DFT results

Electrons in Mg3CdO4 [Pmmm] was studied in r2SCAN+SOC, where its peak relaxation-time-normalized power factor at room temperature equals 2.3 ×10¹⁰ W/(m K² s), its peak relaxation-time-normalized power factor at 600 K equals 6.4 ×10¹⁰ W/(m K² s) and its peak relaxation-time-normalized power factor at 900 K equals 12 ×10¹⁰ W/(m K² s).